Simulation summary

compound; theory; shortest interfacial Si–Ti bond, adsorbate Si to surface Ti [Å]; shortest Si(adsorbate)–Si(surface) bond length [Å]; fluorine–silicon bond length in the adsorbate [Å]
SiF₃ on the Si-terminated (111) surface of C54-phase TiSi₂; rev-vdW-DF2; 2.64; 2.87; 1.62